We ran HSE on VCrP2Se8 in C2 and found that its largest spin moment on one atom is 3.227 μB.
We ran PW91 on a (001) thin film of Co (~12 Å thick) and found that its work function is 4.69 eV.